Simulation summary

Crystal & Method & ε$_{elec}$ from r2SCAN \\
\hline
wolframite-type ScNbO$_4$ & DFT-r2SCAN & 4.99 \\